{"formula": "Ti3Al3CN5", "sg": "P3m1", "xc": "HSE12s", "calculated band gap [eV]": 0.0}
{"formula": "Li7Al3", "sg": "C2/m", "case": "at the lattice parameters of Ag7Al3", "xc": "LDA", "calculated band gap [eV]": 0.0}
{"formula": "In3Ga3P5As", "sg": "P3m1", "case": "+1% uniaxial strain along [1-100]", "xc": "HSE06@PBE", "calculated band gap [eV]": 1.3}
{"formula": "IrCu4Ag", "sg": "P3m1", "case": "+3% uniaxial deformation along [11-20]", "xc": "AM05", "calculated band gap [eV]": 0.0}
{"formula": "C14H30Cl2N4O8", "sg": "P1", "xc": "HSE06+D3(BJ)", "calculated band gap [eV]": 6.1}
{"formula": "KCO2H", "sg": "Cmcm", "case": "+1% biaxial strain in the (100) plane", "xc": "r²SCAN", "calculated band gap [eV]": 4.7}
{"formula": "NbWTi2O8", "sg": "C222", "xc": "LDA", "calculated band gap [eV]": 0.0}
{"formula": "Ru4Pt", "sg": "Immm", "case": "at the lattice parameters of Ru4Ni", "xc": "GGA-PBEsol", "calculated band gap [eV]": 0.0}
{"formula": "CaLa2Ni4Ga2", "sg": "C2/m", "case": "+2.25% shear strain between [001] and [010]", "xc": "GGA-PBEsol", "calculated band gap [eV]": 0.0}
{"formula": "Ag2CuPS4", "sg": "Ama2", "xc": "DD-RSH-CAM", "calculated band gap [eV]": 2.6}
{"formula": "CdHg2ZnTe4", "sg": "P-4m2", "xc": "LDA", "calculated band gap [eV]": 0.0}
{"formula": "Al5PSb4", "sg": "I-4", "xc": "SCAN", "calculated band gap [eV]": 1.4}